Simulation summary

Q: What does DFT-PBEsol give for GaAl3P3Sb [Amm2]?
A: The lowest optical-branch frequency at the BZ center (negative for an imaginary mode) is 48.84 cm⁻¹.